Simulation summary

- Cu<sub>2</sub>Zn<sub>5</sub>BeAl<sub>2</sub>Se<sub>4</sub>S<sub>6</sub> (#21), wavelength: 561: HSE06 with independent particles, at 561 nm real part of the refractive index at 561 nm from HSE06 bands (provided the direct gap exceeds the photon energy) 2.43, HSE06 birefringence at 561 nm (if below the direct band gap) 0.016